Simulation summary

* Ge5Si3 (R3m), +2.25% strain along the [0001] axis, no transverse cell relaxation: Tersoff (force field) energy relative to the unstrained cell 5.712 meV/atom, uniaxial stress, positive in tension 3.726 GPa
* Pb3LaTa3O12 (R3m), +1% uniaxial strain along [0001]: PET-OMAD-S+D3(BJ) (machine-learned potential) energy relative to the unstrained cell 0.627 meV/atom, uniaxial stress, positive in tension 1.565 GPa
* Ni6TlAlN2 (P4/mmm), +0.75% biaxial strain in the (001) plane: MACE-MPA-0 (machine-learned potential) energy relative to the unstrained cell 0.968 meV/atom, mean in-plane stress, positive in tension 1.788 GPa
* AlNdGe (I4_1md), ε_biax = +1.2% in the (001) plane: SevenNet-l3i5 (machine-learned potential) energy relative to the unstrained cell 2.313 meV/atom, mean in-plane stress, positive in tension 1.369 GPa
* lanthanum sesquicarbide (La2C3) (I-43d), -0.5% [111] uniaxial strain: MACE-MPA-0 (machine-learned potential) energy relative to the unstrained cell 0.137 meV/atom, uniaxial stress, positive in tension -0.516 GPa
* InScY2N4 (I4/mmm), +2% biaxial strain parallel to (110), zero out-of-plane strain: DFT-PBE energy relative to the unstrained cell 12.83 meV/atom, mean in-plane stress, positive in tension 7.214 GPa
* V2Ti2HfN5 (R-3m), +0.8% [0001] uniaxial strain: PET-OMat-S (machine-learned potential) energy relative to the unstrained cell 0.595 meV/atom, uniaxial stress, positive in tension 2.450 GPa
* NbRhBa3O7 (I4mm), ε_biax = +1.2% in the (100) plane: DFT-PBEsol energy relative to the unstrained cell 2.754 meV/atom, mean in-plane stress, positive in tension 2.721 GPa
* Sn2NF (Pmn2_1), -3% [100] uniaxial strain: DFT (LDA) energy relative to the unstrained cell 4.195 meV/atom, uniaxial stress, positive in tension -2.606 GPa
* SnZrBa2O6 (P4/mmm), -2% [110] uniaxial strain: DFT-PBEsol energy relative to the unstrained cell 5.131 meV/atom, uniaxial stress, positive in tension -5.770 GPa
* YAlO3 (Imma), -2% biaxial strain in the (001) plane: MACE-MPA-0 (machine-learned potential) energy relative to the unstrained cell 9.492 meV/atom, mean in-plane stress, positive in tension -7.594 GPa
* ZnMnO2 (P3m1), +0.8% [1-100] uniaxial strain: MACE-MPA-0 (machine-learned potential) (remark: not the ground state) energy relative to the unstrained cell 0.226 meV/atom, uniaxial stress, positive in tension 0.683 GPa
* LaTaO4 (Cmc21), +3.6% biaxial strain in the (001) plane: WC energy relative to the unstrained cell 24.31 meV/atom, mean in-plane stress, positive in tension 7.854 GPa
* lanthanum ferrite (LaFeO3) (Pnma), ε_biax = +0.75% in the (010) plane: DFT-PBEsol (remark: doubtful) energy relative to the unstrained cell 1.200 meV/atom
* Al4In2NP5 (Cm), +0.75% [100] uniaxial strain: DFT-r2SCAN energy relative to the unstrained cell 0.440 meV/atom, uniaxial stress, positive in tension 0.976 GPa
* orthorhombic tridymite (silica) (C222_1), +3% strain along the [010] axis, no transverse cell relaxation: non-SCC DFTB (tight binding) energy relative to the unstrained cell 3.713 meV/atom, uniaxial stress, positive in tension 2.933 GPa
* GeSi3 (Pmn2_1), ε_biax = +1.5% in the (001) plane: Tersoff (force field) energy relative to the unstrained cell 4.078 meV/atom, mean in-plane stress, positive in tension 2.089 GPa
* β-diniobium nitride (P-31m), ε_biax = -2.4% in the (0001) plane: PET-OMat-S (machine-learned potential) energy relative to the unstrained cell 14.98 meV/atom, mean in-plane stress, positive in tension -7.456 GPa
* PdCo (C2/m), ε_biax = -0.5% in the (100) plane: PET-OMat-S (machine-learned potential) energy relative to the unstrained cell 0.538 meV/atom, mean in-plane stress, positive in tension -1.246 GPa
* Ge2STe (Cm), ε_biax = -3% in the (100) plane: DFT-PBEsol energy relative to the unstrained cell 13.84 meV/atom, mean in-plane stress, positive in tension -3.296 GPa
* Ti (Fm-3m), -3% biaxial strain in the (110) plane: EAM (force field) energy relative to the unstrained cell 17.75 meV/atom, mean in-plane stress, positive in tension -4.941 GPa
* calcite-type aluminum orthoborate, ε_biax = +3% in the (0001) plane: PET-OMat-S (machine-learned potential) energy relative to the unstrained cell 26.14 meV/atom, mean in-plane stress, positive in tension 16.14 GPa
* GeBiInTe4, 2D form, ε_biax = -1% in plane: DFT-PBE energy relative to the unstrained cell 1.620 meV/atom, mean in-plane stress, positive in tension -1.041 N/m
* Os2Sc (P6_3/mmc), +0.5% [1-100] uniaxial strain: DFT-PBE (remark: doubtful: the k-mesh, or the interpolation on it, may be too coarse) energy relative to the unstrained cell 0.317 meV/atom, uniaxial stress, positive in tension 0.873 GPa
* PbSb2O6 (P-31m), +0.5% biaxial strain in the (11-20) plane: PET-MAD-S 1.6 (machine-learned potential) energy relative to the unstrained cell 0.382 meV/atom, mean in-plane stress, positive in tension 0.801 GPa
* B1 zinc oxide, +2% strain along the [110] axis, no transverse cell relaxation: PBEsol+D3 energy relative to the unstrained cell 3.735 meV/atom, uniaxial stress, positive in tension 5.780 GPa
* Mo4S5SeTe2 (Cm), ε_biax = +1.5% in the (100) plane: rev-vdW-DF2 energy relative to the unstrained cell 5.805 meV/atom, mean in-plane stress, positive in tension 3.085 GPa
* zincblende indium phosphide (F-43m), ε_biax = +1% in the (001) plane: PET-OMat-S+D3(BJ) (machine-learned potential) energy relative to the unstrained cell 1.221 meV/atom, mean in-plane stress, positive in tension 0.773 GPa
* TiZrSe4 (I-4m2), ε_biax = +4.5% in the (001) plane: DFT (LDA) energy relative to the unstrained cell 50.72 meV/atom, mean in-plane stress, positive in tension 7.295 GPa
* Zn2SSe (P3m1), ε_biax = +1% in the (0001) plane: Stillinger-Weber (force field) energy relative to the unstrained cell 1.778 meV/atom, mean in-plane stress, positive in tension 1.318 GPa
* Al2Mo3Nb3 (R32), ε_biax = -2% in the (0001) plane: PET-OMat-S (machine-learned potential) energy relative to the unstrained cell 11.02 meV/atom, mean in-plane stress, positive in tension -5.600 GPa
* tetragonal Ba122 (I4/mmm), -1.6% [001] uniaxial strain: PET-OMat-S (machine-learned potential) energy relative to the unstrained cell 0.817 meV/atom, uniaxial stress, positive in tension -0.905 GPa